Computed values

Crystal & Symmetry & Theory & States at the Fermi level [per eV per atom] \\
\hline
V10Ge6C & P-31m & r²SCAN & 0.69 \\
Mg2Pt2ZnSi & Ibam & r²SCAN & 0.34 \\
Sc6AgIn3 & P21/m & r²SCAN & 0.61 \\
Ba4Mg3Zn2 & C2/m & r²SCAN & 0.65 \\
Ra2N2I & C2/c & r2SCAN+rVV10 & 0.34 \\
Mg2Cu4Au3 & C2/m & r²SCAN & 0.26 \\
KNi2In9 & P6/mmm & r²SCAN & 0.30 \\
La2Pd2Ga & P4/mbm & r²SCAN & 0.64 \\
TaRhSi & P21/m & r²SCAN & 0.31 \\
BaSr2Au8Sn3 & C2/m & r²SCAN & 0.37 \\
Ta2VSe6 & C2/m & r2SCAN+rVV10 & 0.21 \\
AgAu6Sn & Amm2 & r²SCAN & 0.31 \\